Computed values

aqueous conversion of [HfF4(H2O)2] (octahedral, singlet) to [HfF4(H2O)3] (capped trigonal prismatic, singlet), water in the balanced reaction taken as liquid | r2SCAN-D4/SMD//B3LYP-D4 with no outer waters (remark: not checked against measurements) | standard Gibbs energy change at 25 °C 13.4 kJ/mol
(0001) surface of fluorinated α-Al$_{2}$O$_{3}$, 10.2 F atoms/nm², reaction Al* + CO(g) → Al(CO)* at a top Al atom (originally bonded to 3 F and 3 O), on a reconstructed surface, cell area 1.37 nm² | RPBE//r2SCAN+rVV10 (remark: not checked against measurements; the starting site has a lower form; the surface has many rebuilt forms, and lower ones may exist) | reaction energy of the ligand's uptake -0.40 eV
electron-impact dissociative attachment of NiFCl gas forming NiCl and F⁻ | PBE0-D3(BJ)//ωB97X-D3(BJ) (remark: not checked against measurements) | thermochemical threshold energy at 0 K 1.46 eV
Ruddlesden-Popper Sr3Ti2O7 with 1 La for Sr and 1 Sc for Ti in 2 formula units, lowest arrangement found, stress-free, space group P1, the ideal Ruddlesden-Popper cell's axes a ≤ b, single domain at 0 K and fixed strain | GGA-PBEsol (remark: the same calculation in r2SCAN+rVV10 missed its lab check; the cell is polar, so this may be a frozen ferroelectric's response) | lowest principal static permittivity 24.9 | middle principal static permittivity 55.0 | highest principal static permittivity 99.4
H$_{2}$O* → OH* + H* on Al/Co-terminated CoAl(110) | rev-vdW-DF2 (remark: not checked against measurements) | reaction energy (each species adsorbed separately) -1.15 eV
gaseous Ru(CO)3(PMe3)⁺, doublet, cation of: tricarbonyl(trimethylphosphine)ruthenium | ωB97X-D3(BJ) | largest C-Ru-P angle 179 degrees
amorphous In-Ga mixed oxide with a molar In-to-Ga ratio of 1:5, O atom (bonded to 3 Ga; 3.29 Å from the defect) at interstitial H (charge +1; as a hydroxyl; nearest metals Ga at 2.5 Å, Ga at 2.5 Å, Ga at 2.7 Å, Ga at 2.8 Å and Ga at 3.1 Å) | r²SCAN (remark: such values missed their lab check; a learned potential made the glass) | quadrupole coupling C_Q of ¹⁷O 5.44 MHz | field-gradient asymmetry η 0.18
bare Ru(0001), reaction RuO4 → RuO3* + O* at a full inhibitor layer of iodoethane (bound by EtI → C2H4* + I* + ½ H2; 2.5 per nm²), less one molecule per cell,, 1.57 nm² cell, gas at 10 Pa | transition-state theory on r2SCAN+rVV10 (remark: not checked against measurements; with estimated vibrations) | log10 of the net rate per site in s⁻¹, ignoring competing reactions (150 °C) 4.3 | log10 of the net rate per site in s⁻¹, ignoring competing reactions (250 °C) 4.3 | log10 of the net rate per site in s⁻¹, ignoring competing reactions (350 °C) 4.2
amorphous InGaZnO4, H atom (neighbours Zn at 1.71 Å (which has 4 O), Ga at 1.75 Å (4 O); nearest O at 2.55 and 2.65 Å) at an O vacancy holding two H (charge 0; as two H on metals; the missing O was bonded to 2 Ga and 1 Zn; nearest metals Ga at 1.9 Å, Zn at 2.1 Å, Ga at 2.5 Å, Ga at 3.1 Å and Zn at 3.4 Å) | r²SCAN (remark: such values missed their lab check, which had only other elements; a learned potential made the glass) | quadrupole coupling C_Q of ²H 0.078 MHz | field-gradient asymmetry η 0.01
lanthanum-doped wurtzite Al$_{0.83}$Sc$_{0.17}$N (12.5% of cation sites), 0 GPa, Al$_{34}$Sc$_{8}$La$_{6}$N$_{48}$ quasirandom supercell, single configuration, one polar domain | GGA-PBEsol (remark: not checked against measurements) | elastic constant C11 237 GPa | elastic constant C12 132 GPa | elastic constant C13 113 GPa | elastic constant C33 216 GPa | elastic constant C44 72 GPa
non-crystalline In–Ga–Zn oxide with [In]:[Ga]:[Zn] = 5:1:6, O atom (bonded to 1 In, 1 Ga and 1 Zn; to 2 In, 1 Ga and 1 Zn without the defect; 2.68 Å from the defect) at an O vacancy (charge +2; the missing O was bonded to 2 In and 1 Ga; nearest metals In at 2.2 Å, Ga at 2.5 Å, Zn at 3.2 Å, Zn at 3.3 Å and In at 3.3 Å) | r²SCAN (remark: such values missed their lab check; a learned potential made the glass; includes a lasting rearrangement of the glass) | quadrupole coupling C_Q of ¹⁷O 4.59 MHz | field-gradient asymmetry η 0.82
InP (F-43m) with 6.25% of the P atoms replaced by Si (1.2×10²¹ cm⁻³), neutral dopant repeated periodically, cell clamped at the dopant-free r2SCAN+rVV10 lattice, SO coupling ignored | TASK on r2SCAN geometries (remark: not checked against measurements) | spectral weight kept by the unfolded band (at the Fermi surface) 67 % | share of the band on Si (at the Fermi surface) 11 % | share of the band on the replaced atom before doping (at the Fermi surface) 4.6 %
rutile SnO$_{2}$, Si$_\text{Sn}$ defect, charge +1, spin 1/2, about C2v symmetry, nucleus: Sn with 6 O at 2.05 to 2.12 Å, 3.64 Å from the atom with the most spin, mean of 2 alike | r2SCAN on HSE06 geometries | net spin on the atom (in its Voronoi cell) -0.001 electrons
polar Pca2₁ phase of ZrO$_{2}$ with 12.5 cat.% Te, stress-free, one Zr$_{28}$Te$_{4}$O$_{64}$ SQS, monodomain, 1 = long axis, 3 = polarization direction with fluorite as the nonpolar reference | GGA-PBEsol (remark: not checked against measurements) | elastic constant C44 81 GPa | elastic constant C55 84 GPa | elastic constant C66 104 GPa
T-phase (P4mm) BaTiO$_{3}$ (001) layer between two grounded V (001) contacts, 17 cation planes thick, ending in BaO, bcc V strained to fit the film, abrupt single-domain model, polarity named as it started | PBEsol on r2SCAN+rVV10 geometries (remark: the same calculation in HSE06 missed its lab check; the electrode is strained by up to 5.9%; the film lost most of its polarization as it relaxed; carriers spilled into the film in r2SCAN+rVV10, so barriers and fields reflect a pinned band edge, not the interface; rough, as the potential in the film isn't linear) | electron barrier (interface that the polarization points away from) -0.46 eV | electron barrier (interface that the polarization points toward) -0.48 eV | hole barrier (interface that the polarization points away from) 2.21 eV | hole barrier (interface that the polarization points toward) 2.23 eV
gas-phase reaction [Sr(OH)2]2 → 2 Sr(OH)2 | a collision-limit estimate on PBE0-D3(BJ) (remark: not checked against measurements) | log10 of an upper bound on the high-pressure rate constant in s⁻¹ (200 °C) -9.0 | log10 of an upper bound on the high-pressure rate constant in s⁻¹ (300 °C) -4.5 | log10 of an upper bound on the high-pressure rate constant in s⁻¹ (400 °C) -1.3
gas-phase dissociation 4-NCC6H4NH2⁺ → C7H5N2 (SMILES N#Cc1ccc([NH])cc1) + H⁺, parent molecule: 4-aminobenzonitrile | ωB97M-V//ωB97X-D3(BJ) (remark: not checked against measurements) | dissociation energy at 0 K 9.32 eV
RuCl2(CO)3* → RuCl2(CO)2* + CO* on Al-terminated RuAl(100) | rev-vdW-DF2 (remark: this method missed its lab check; it probably has a faster way to split) | activation barrier from the adsorbed reactant 0.72 eV | energy of the transition state relative to the gas-phase reactant -3.74 eV
the transition state in the aqueous cleavage of the Si-O bond of Si(CH3)3-OSiH3 (a cluster model of a low-k organosilicate) by H3PO4, 3 further explicit waters, etchant at 1 mol/L, direct path with no adduct; at this point: Si-O forms, Si-O breaks and 3 H transfers | B3LYP-D4/C-PCM | Si-O distance (bond to the leaving group) 1.882 Å | magnitude of the imaginary frequency 544 cm-1 | Si-O distance (forming bond) 2.239 Å | angle between the forming bond and the bond to the leaving group 178 degrees
one Ag atom adsorbed on 2% biaxially tensile-strained free-standing monolayer h-BN with a single B vacancy | HSE06+rVV10 on r2SCAN+rVV10 geometries (remark: not checked against measurements; assumes that the spin changes freely; leaving the opening costs more) | barrier to pass through the sheet from where it lands 1.30 eV
cleavage of the Si–H bond in the Si(SiH$_{3}$)F$_{2}$–H cluster model of silicon by F⁻ in aqueous solution, associative attack at 1 molar etchant, with 3 more water molecules included explicitly | ωB97M-V/SMD//B3LYP-D4 (remark: this method missed its lab check) | Gibbs energy of the reactant complex relative to the separated reactants (25 °C) 35.4 kJ/mol | Gibbs energy of the first transition state relative to the separated reactants (Si-F forms and Si-O forms, 25 °C) 77.5 kJ/mol | Gibbs energy of the intermediate relative to the separated reactants (adduct, 25 °C) 12.9 kJ/mol | Gibbs energy of the second transition state relative to the separated reactants (Si-H breaks and 3 H transfers, 25 °C) 71.4 kJ/mol | Gibbs energy of the product complex relative to the separated reactants (25 °C) -107.5 kJ/mol
elementary step *SiHCl$_{3}$ → *SiCl$_{3}$ + *H on tetragonal-phase MoSi$_{2}$(110) with mixed Mo/Si termination | optB88-vdW//rev-vdW-DF2 (remark: the same calculation in rev-vdW-DF2 missed its lab check; the saddle is mainly another motion than the bond's breaking) | activation barrier from the adsorbed reactant 0.16 eV | energy of the transition state relative to the gas-phase reactant -1.61 eV
brookite TiO2 with 4 Sc for Ti and 2 O vacancies in 8 formula units, lowest arrangement found, stress-free, space group P1 | HSE06 on r2SCAN+rVV10 geometries (remark: not checked against measurements; the brookite cell is probably only metastable; the brookite cell is partly reconstructed; the brookite cell's phonons weren't tested) | calculated band gap 4.9 eV
polar orthorhombic (Pca21) ZrO2 with Y on 6.25% of the cation sites and Nb on 6.25% of the cation sites, stress-free, one quasi-random Zr28Y2Nb2O64 cell | GGA-PBEsol (remark: not checked against measurements) | mean optical permittivity 5.56